Calculated properties

According to DFT (LDA), VMnFeMg (space group P42/mmc) (remark: doubtful) has a magnetization M of 0.68 μB per atom.
At the DFT-PBEsol level, Ba6Ni5O15 (space group R32, no. 155) (+1% biaxial strain in the (10-10) plane) shows a magnetization M of 0.08 μB per atom.
At the PBEsol+SOC level, RuAgF6 (space group R-3, no. 148) shows a magnetization M of 0.37 μB per atom.
At the rVV10 level, Sn2NiF6 (space group P-3, no. 147) (spins alternating (10-10) planes) shows a magnetization M of 0.00 μB per atom.
According to r2SCAN+SOC, Co2Pt (space group C2/m) (spins up-up-down-down) has a magnetization M of 0.00 μB per atom.
At the LDA (VWN) level, VTaFe4 (space group F-43m, no. 216) (remark: doubtful) shows a magnetization M of 0.70 μB per atom.
At the DFT-PBEsol level, Heusler TiCo2Al (space group Fm-3m, no. 225) shows a magnetization M of 0.24 μB per atom. When it is measured, the saturation moment per atom is 0.185 μB (L2_1 Heusler).
According to HSEsol, BiVCl6 (space group R-3, no. 148) (-2% uniaxial strain along [0001]) has a magnetization M of 0.25 μB per atom.
At the r2SCAN+rVV10 level, Fe2Pt3Co7 (space group C2/m) shows a magnetization M of 1.73 μB per atom.
According to MS-PBEl, Mg3HfTi2Ag6 (space group Cmmm, no. 65) (+1% uniaxial strain along [100]) has a magnetization M of 0.26 μB per atom.
At the DFT-PBEsol level, Fe2Pd2Ni5 (space group C2/m, no. 12) (+3% biaxial strain in the (010) plane) shows a magnetization M of 1.06 μB per atom.
At the HSE12s level, FePt2 (space group I41/amd, no. 141) (spins ferromagnetic) (remark: doubtful: the run may have ended in a false, metastable or unconverged electronic or spin state) shows a magnetization M of 1.31 μB per atom.
According to OFR2, NbTa2Fe3 (space group P4/mmm, no. 123) has a magnetization M of 0.46 μB per atom.
According to rVV10, UNTe (space group P4/nmm, no. 129) has a magnetization M of 0.33 μB per atom.
According to DFT-PBEsol, ZrMnPt2 (space group Pmmm, no. 47) (-0.5% biaxial strain in the (001) plane) (remark: not the ground state) has a magnetization M of 0.00 μB per atom.
According to DFT (r2SCAN), MnCu4Hg5 (space group P4/mmm, no. 123) (+2.4% biaxial strain in the (001) plane) has a magnetization M of 0.42 μB per atom.